Calculated properties

We ran r²SCAN on the InGaP₂(001)/LaCu₂ interface and found that its energy per unit interface area is -1.70 J/m².